Calculated properties

crystal & symmetry & observed & method & calculated smallest valence-to-conduction band separation at the same k-point [eV] \\
\hline
AgBaLaTe3 & Cmcm & - & HSE06 hybrid DFT & 1.84 \\
Li₂BaGeS₄ & I4̄2m, No. 121 & band gap 3.66 eV (tetragonal) & r2SCAN meta-GGA & 2.58 \\